compound; symmetry; case; method; remark; result
(CH3)2NNH2 adsorbed on Ir(111) precovered with 11.6 F per nm²; -; 1.03 nm² cell; RPBE//rev-vdW-DF2; the same calculation in rev-vdW-DF2 missed its lab check on clean surfaces; "energy of adsorption (negative = exothermic) -2.10 eV; change in adsorption energy relative to the clean surface (positive = weaker binding) -1.63 eV"
amorphous Si-O-C network in which 9% of the atoms are C and none are H (model stoichiometry Si42C10O64); -; one NH3 molecule, most stable site in a single supercell, center 2.29 Å from the nearest unperturbed host atom, shortest guest–host distance d(N–Si) = 1.96 Å; r2SCAN+rVV10; "not checked against measurements; the glass is a bond-switching model; for the intact gas, which may also react with the glass"; "insertion energy (from the gas phase, negative when bound) -1.35 eV; zero-point vibrational energy (ZPVE) correction to the solution energy 0.16 eV"
gaseous Pt(OAc)⁺; -; singlet, cation of: (acetato)platinum; ωB97X-D3(BJ); -; "Pt Hirshfeld charge 0.76 e; Hirshfeld charge on the acetato ligand 0.24 e"
gas-phase reaction AlMe2(NHEt) → AlHMe2 + HN=CHMe; -; -; transition-state theory on PBE0-D3(BJ); "not checked against measurements; the saddle lies below the separated products"; "log10(k∞/s⁻¹) at 200 °C -3.1; log10(k∞/s⁻¹) at 300 °C -0.3; log10(k∞/s⁻¹) at 400 °C 1.7"
an isolated pair of neutral Tc and Ir atoms; -; lowest electronic state found, spin-unrestricted; scalar-relativistic r2SCAN; -; "net number of unpaired electrons at 0.4 Å 2; net number of unpaired electrons at 0.45 Å 2; net number of unpaired electrons at 0.5 Å 4; net number of unpaired electrons at 0.6 Å 6; net number of unpaired electrons at 0.7 Å 6; net number of unpaired electrons at 0.8 Å 4"
alpha-aluminum oxide; -; Si_O, charge state +4, off-site Si (interstitial–vacancy-like), free-carrier scattering neglected, defect concentration 1×10²⁰ cm⁻³, directionally averaged; PBEsol (partly with r2SCAN force constants) + T-matrix and Boltzmann transport; "the same calculation in r2SCAN missed its lab check on dopants that give free carriers; the defect's scattering is probably a little low"; "phonon thermal conductivity kph at 300 K for a Casimir length of 20 nm 8.95 W/m·K; phonon thermal conductivity kph at 300 K for a Casimir length of 100 nm 13.2 W/m·K; phonon thermal conductivity kph at 300 K for a Casimir length of 1000 nm 19.1 W/m·K"
amorphous HfO2 surface with an OH density of 6.7 nm⁻²; -; "reaction [C4H9S]* + Ru(EtCp)2 → EtCp* + [C4H9S]Ru(EtCp) (Ru(EtCp)2 = bis(ethylcyclopentadienyl)ruthenium) at a full inhibitor layer of butanethiol (bound by BuSH + OH* → C4H9S* + H2O; 3.3 per nm²), less one molecule per cell,, 1.19 nm² periodic slab, gas held at 10 Pa"; transition-state theory on rev-vdW-DF2//r2SCAN+rVV10; "not checked against measurements; a lower path may exist; from a constrained structure, not a true saddle; one patch of a glass that a learned potential made; the constraint may raise the top; the separated products may be too high; the true top may be higher; with estimated vibrations"; "log10(r_net / s⁻¹) per site at 150 °C, competing reactions neglected -38.2; log10(r_net / s⁻¹) per site at 250 °C, competing reactions neglected -31.2; log10(r_net / s⁻¹) per site at 350 °C, competing reactions neglected -26.5"
bare TiSi2 (C54) (001); -; reaction Mo(NMe2)4 → Mo(NMe2)3* + NMe2* (Mo(NMe2)4 = tetrakis(dimethylamido)molybdenum), surface cell area 1.57 nm²; optB88-vdW//r2SCAN+rVV10; "not checked against measurements; a structure isn't fully relaxed; other bonds change too; the slab has a lower form"; reaction energy to the adsorbed products relative to the separated reactants (annealed surface) -3.87 eV
SiH2(NMe2)2 adsorbed on bare TiN(100); -; coverage 0.86 × 10¹⁴ cm⁻², molecular state; r2SCAN+rVV10; -; "net charge of the adsorbed species by Bader partitioning 0.10 e; Δφ upon adsorption -0.36 eV"
PdZrSb; No. 62; r2SCAN-relaxed structure, b < a < c; PBEsol + Boltzmann transport with a constant mean free path; the same calculation in r2SCAN missed its lab check; "ordinary low-field Hall coefficient RH for B ∥ a at 295 K (negative for electrons) 12.1 ×10⁻¹⁰ m³/C; low-field Hall coefficient R0 for H ∥ b at T = 295 K 3.53 ×10⁻¹⁰ m³/C; RH (ordinary, B → 0, B ∥ c, T = 295 K, negative if electron-like) 4.75 ×10⁻¹⁰ m³/C; directionally averaged low-field Hall coefficient R0 at T = 295 K 6.79 ×10⁻¹⁰ m³/C"
the reaction CuCl* + Al* → AlCl* + Cu* on Al-terminated θ-CuAl2(001) precovered with 15.7 Al per nm²; -; 1.46 nm² cell; rev-vdW-DF2; "this method puts whole depositions too far uphill; the surface itself rearranges; an adsorbed state may be short-lived; it may split as it lands"; surface reaction energy ΔE, each adsorbate in its own cell -0.48 eV
amorphous InGaZnO4 of low density (4.75 g/cm³); -; "O atom (bonded to 1 In, 2 Ga and 1 Zn; 2.88 Å from the defect) at an O vacancy holding one H (charge +1; as H on metal; the missing O was bonded to 2 Ga and 1 Zn; nearest metals Zn at 2.0 Å, Ga at 2.5 Å, Ga at 3.3 Å, In at 3.6 Å and In at 3.7 Å)"; DFT-r2SCAN; "not checked against measurements; a learned potential made the glass; includes a lasting rearrangement of the glass; without the cell's charged background, about 0.2 eV higher per unit of positive charge; with the core hole its sign may differ"; "O 1s binding energy shift without final-state effects, relative to the O average in the defect-free film 0.32 eV; initial-state O 1s core-level binding energy shift relative to the same atom in the defect-free structure -0.33 eV"
Si(100)-(2×1):H with one H per dimer atom; -; "etch step (*Si)2(*SiH)CH + HCl(g) → (*Si)2CH2 + *SiHCl (HCl breaking the C-Si dimer bond; C in place of the reacting Si atom), cell area 1.18 nm²"; HSE06-D3(BJ)//r2SCAN+rVV10 with a ωB97M-V cluster correction; r2SCAN+rVV10 missed its lab check on barriers; "ΔE‡ relative to the adsorbed reactants 1.92 eV; transition-state energy relative to the separated reactants 1.65 eV; reverse barrier 3.50 eV; largest energy rise from any state to a later one on the reaction profile (overall barrier) 1.92 eV"
Au2YSi2; No. 139; -; r2SCAN + Boltzmann transport; this method missed its lab check; "ρph along the a axis at 673 K 42.9 micro-ohm cm; phonon-limited electrical resistivity along c at 673 K 40.7 micro-ohm cm; ρph,avg at 673 K (average over directions) 42.1 micro-ohm cm"
the reaction TaI5* + Al* → TaI4* + AlI* on Al-terminated Al3Ta(110); -; -; harmonic transition-state theory on rev-vdW-DF2; "this method missed its lab check on barriers; the surface itself rearranges; close to its periodic image, so may depend on the cell's size"; log10 of the reverse rate constant in s⁻¹ at 300 °C, per site at unit coverages 3.3
interstitial F in amorphous In-Ga-Zn oxide (In:Ga:Zn = 2:1:3); -; charge -1, as a fluoride ion, with F bonded to Zn at 2.02 Å, In at 2.14 Å, Zn at 2.40 Å; DFT-r2SCAN; a learned potential made the glass; "highest harmonic wavenumber of the defect with the host atoms frozen 383 cm-1; Bader charge of that F -0.79 e"
tungsten carbide; No. 187; free-standing wire, 0.97 nm across and running along [10-10],, 36-atom W18C18 repeat unit, axial transport at 300 K; RPBE on rescaled r2SCAN geometries; "not checked against measurements; a slightly lower magnetic state may exist"; "ballistic quantum conductance at ΔEF = -0.2 eV 3.28 G₀; ballistic quantum conductance at ΔEF = -0.1 eV 1.69 G₀; ballistic quantum conductance at ΔEF = +0.1 eV 3.55 G₀; ballistic quantum conductance at ΔEF = +0.2 eV 2.74 G₀"
Pt(001)/P4mm-PbTiO3(001)/Pt(001) junction in short circuit; -; 16 cation planes thick, ending in TiO2 below and PbO above, fcc Pt strained to fit the film, abrupt single-domain model; LDA on r2SCAN+rVV10 geometries; not checked against measurements; energy difference between polarization states (up minus down) -0.60 J/m²
Ru2Si; No. 62; migration of a lattice Ru atom into a neighboring V_Ru site, 2.69 Å hop, Δr = (-0.5, 0, -0.08) in fractional coordinates, from the Ru 4c site (NN Si, 2.45 Å) to a symmetry-equivalent site; RPBE; not checked against measurements; saddle-point energy relative to the initial state 1.84 eV
4H-silicon carbide; No. 186; V_C-P_C, lowest-energy configuration for each charge state; DD-r2SCAN; not checked against measurements; "lowest diagonal component of the elastic dipole tensor in its principal axes, for charge state +2 and a Fermi level at the valence band edge (positive if it swells the crystal) 7.1 eV; middle of the three eigenvalues of the elastic dipole P, charge state q = +2, Fermi level pinned at the VBM, P > 0 for expansion 12.5 eV; largest principal value of the elastic dipole tensor in charge state +2 with the Fermi level at the VBM (positive for lattice expansion) 24.9 eV"
cesium graphite; No. 191; cell and coordinates from the r²SCAN meta-GGA; HSE06 + Boltzmann transport with a constant mean free path; "the same calculation in r2SCAN missed its lab check; so anisotropic that a polycrystal's value can lie far from the mean"; "ordinary low-field Hall coefficient RH for B ∥ a at 295 K (negative for electrons) -5.59 ×10⁻¹⁰ m³/C; RH (ordinary, B → 0, B ∥ c, T = 295 K, negative if electron-like) 1.79 ×10⁻¹⁰ m³/C; directionally averaged low-field Hall coefficient R0 at T = 295 K -3.13 ×10⁻¹⁰ m³/C"
clean InP(110); -; -; r2SCAN ΔSCF on r2SCAN+rVV10 geometries; its calibration, in a metal, may not carry over; In 3d5/2 core-level binding energy of an interior atom about 4 Å below the surface (relative to vacuum, calibrated against one experimental peak) 449.21 eV
stack of orthorhombic Hf0.5Zr0.5O2 between W(001) electrodes with 6.0 more O per nm²; -; interface number 2; DFT-PBEsol; "one small model of the interface; the same calculation in HSE06 failed its lab check on electron barriers"; hole barrier height from the Fermi level to the oxide VBM 2.47 eV
the reaction CH2CCH* → CHCCH* + H* on Si-terminated hexagonal MoSi2(10-11); -; -; harmonic transition-state theory on rev-vdW-DF2; this method missed its lab check on barriers; "log10(kf/s⁻¹) at 200 °C 6.7; log10(kf/s⁻¹) at 300 °C 7.8; log10(kf/s⁻¹) at 400 °C 8.6; log10 of the reverse rate constant in s⁻¹ at 300 °C, per site at unit coverages 6.5"
gas-phase dissociative ionization e⁻ + FeCpCl(CO)2 → FeCpCl(CO) + CO⁺ + 2 e⁻; -; -; r2SCAN-D4//ωB97X-D3(BJ); "not checked against measurements; a ground state's spin is unsure"; 0 K thermochemical threshold energy 15.30 eV
clean p(2×2)-reconstructed Si0.5Ge0.5(100) surface with asymmetric dimers; -; "C atom (bonded to 3 F and C; one of 2 alike) of intact adsorbed hexafluoroacetylacetone (enol), coverage 0.82 × 10¹⁴ cm⁻²"; r2SCAN ΔSCF on r2SCAN+rVV10 geometries; "not checked against measurements; one random arrangement of the alloy; less sure, as electrons probably drifted into a level that the hole pulls down"; "ΔEB(C 1s) relative to the free Hhfac molecule's C bonded to 3 F and C (non-H neighbours at 1.34, 1.34, 1.34 and 1.52 Å) -2.29 eV; final-state (screening) part of the C 1s shift (relative to C bonded to 3 F and C in gaseous Hhfac, 1.34, 1.34, 1.34 and 1.52 Å from its heavy neighbours) -1.74 eV"
(10-14)[1-210] symmetric tilt grain boundary in AlB2-type TiB2; -; -; DFT-r2SCAN; -; r_max of interstitial sites (site centre to nearest nucleus) 1.98 Å
gaseous Co(CO)2; -; name: dicarbonylcobalt; CCSD(T)//ωB97X-D3(BJ); not checked against measurements; electron affinity (vertical) 0.43 eV
the aqueous cleavage of the Si-Si bond of SiH2(OH)-SiH2OH (a cluster model of silicon) by HF; -; 3 further explicit waters, etchant at 1 mol/L, associative path; ωB97M-V/SMD//B3LYP-D4; this method missed its lab check; "ΔG‡(25 °C, largest rise from reactants or any earlier minimum) 63.5 kJ mol⁻¹; log10 of the reaction rate per bond in 1/s from the Eyring equation at 25 °C with 1 M etchant 1.7; per-bond log_10(k_TST/L mol⁻¹ s⁻¹) at 25 °C in the dilute limit 1.7"
reaction [Ga(H2O)6]³⁺ + C3H3N2⁻ ⇌ [Ga(C3H4N2)(OH)(H2O)4]²⁺ + H2O in aqueous solution; -; ligand, in any protonation state: imidazole; PBE0-D3(BJ)/SMD//B3LYP-D4 with 12 explicit outer waters; "the same calculation in ωB97M-V/SMD missed its lab check; the method's mean absolute error on like measurements is 2.2 log units"; log K for binding at 25 °C 17.4
Mo(110) (clean surface); -; "reaction Ru(tmm)(CO)3 → Ru(tmm)(CO)2* + CO* (Ru(tmm)(CO)3 = tricarbonyl(trimethylenemethane)ruthenium) at a full inhibitor layer of butylphosphonic acid (bound by BuPO3H2 → PC4H10O3* + ½ H2; 5.9 per nm²), less one molecule per cell,, 1.54 nm² periodic slab, gas held at 10 Pa"; transition-state theory on rev-vdW-DF2//r2SCAN+rVV10; "not checked against measurements; a structure isn't fully relaxed; from a constrained structure, not a true saddle; the inhibitors move aside, over an unknown barrier; the reference layer relaxed to a lower form; with estimated vibrations"; log10[k(250 °C)/s⁻¹] for the adsorbed precursor state reacting -57.5
extra indium atom in organosilicate glass (SiCOH) in which every Si bears one methyl group; -; lowest-energy site per supercell, averaged over supercells; DFT-r2SCAN; "not checked against measurements; the glass is a bond-switching model; inside a band"; ε(+1/+2) − Ev -0.65 eV